Computed values

We ran time-dependent r²SCAN on CoSCl₈ in I2₁2₁2₁, no. 24 and found that its main peak of electron energy loss by TDDFT is 23.2 eV. When Ru2BeO in P3m1 is calculated with time-dependent r²SCAN, the main peak of electron energy loss by TDDFT is 30.1 eV. When RaVS3 in P63/mmc is calculated with time-dependent r²SCAN, the main peak of electron energy loss by TDDFT is 23.0 eV. When Li₂Mg₄S₅ in P-3m1, no. 164 is calculated with time-dependent LDA, the main peak of electron energy loss by TDDFT is 17.1 eV. We ran time-dependent LDA on Cr₃GaN in P-4m2, no. 115 and found that its main peak of electron energy loss by TDDFT is 20.4 eV. We ran time-dependent LDA on HfW2N in P4/nmm and found that its main peak of electron energy loss by TDDFT is 24.8 eV. When rutile chromium dioxide is calculated with time-dependent LDA, the main peak of electron energy loss by TDDFT is 28.6 eV. When WRu2B5 in P-6m2 is calculated with time-dependent LDA, the main peak of electron energy loss by TDDFT is 26.7 eV. When LiH₄Cl₅ in I-4, no. 82 is calculated with time-dependent LDA, the main peak of electron energy loss by TDDFT is 20.8 eV. When RhPt in P4/mmm, no. 123 is calculated with time-dependent r²SCAN, the main peak of electron energy loss by TDDFT is 33.8 eV. We ran time-dependent r²SCAN on Re₂Pt in Cmcm, no. 63 and found that its main peak of electron energy loss by TDDFT is 30.0 eV. We ran time-dependent LDA on Re3BeAlSi4 in Cm and found that its main peak of electron energy loss by TDDFT is 22.3 eV. When AcH₃ (actinium trihydride) in P6₃/m, no. 176 is calculated with time-dependent LDA, the main peak of electron energy loss by TDDFT is 13.1 eV. We ran time-dependent r²SCAN on β-silicon nitride and found that its main peak of electron energy loss by TDDFT is 24.3 eV. When KP₃S₂ in P2₁/m, no. 11 is calculated with time-dependent LDA, the main peak of electron energy loss by TDDFT is 17.7 eV. When FeB-type manganese monoboride in Pnma, no. 62 is calculated with time-dependent LDA, the main peak of electron energy loss by TDDFT is 26.0 eV. We ran time-dependent LDA on RaRuCl6 in R-3m and found that its main peak of electron energy loss by TDDFT is 23.1 eV. We ran time-dependent LDA on Mo₃C₂ in Pmn2₁, no. 31 and found that its main peak of electron energy loss by TDDFT is 26.2 eV. When WC-type molybdenum monocarbide is calculated with time-dependent LDA, the main peak of electron energy loss by TDDFT is 27.5 eV. When TaMoRe2 in Fm-3m is calculated with time-dependent LDA, the main peak of electron energy loss by TDDFT is 25.5 eV. We ran time-dependent r²SCAN on Si₅N₇ in P-1, no. 2 and found that its main peak of electron energy loss by TDDFT is 24.5 eV. When TaOsPt₄Si in P4/mmm, no. 123 is calculated with time-dependent LDA, the main peak of electron energy loss by TDDFT is 27.9 eV. When matlockite-type barium hydride bromide is calculated with time-dependent LDA, the main peak of electron energy loss by TDDFT is 23.9 eV. When CsRbS₈ in C2, no. 5 is calculated with time-dependent LDA, the main peak of electron energy loss by TDDFT is 19.3 eV. We ran time-dependent LDA on LiHBrCl in Pmn2₁, no. 31 and found that its main peak of electron energy loss by TDDFT is 19.1 eV. We ran time-dependent LDA on EuSnCl₄ in P4/mmm, no. 123 and found that its main peak of electron energy loss by TDDFT is 17.6 eV. When L21 Ru₂NbAl is calculated with time-dependent r²SCAN, the main peak of electron energy loss by TDDFT is 24.2 eV. We ran time-dependent r²SCAN on W₄B₄C₃ in P6₃/mmc, no. 194 and found that its main peak of electron energy loss by TDDFT is 27.4 eV. We ran time-dependent LDA on BeHCl in P2₁2₁2₁, no. 19 and found that its main peak of electron energy loss by TDDFT is 20.7 eV. We ran time-dependent LDA on Ac₅BiS₄ in I4/m, no. 87 and found that its main peak of electron energy loss by TDDFT is 24.5 eV. We ran time-dependent LDA on Cs2LiCeCl6 in Fm-3m and found that its main peak of electron energy loss by TDDFT is 22.8 eV. When W4Al in I4/m is calculated with time-dependent LDA, the main peak of electron energy loss by TDDFT is 23.6 eV.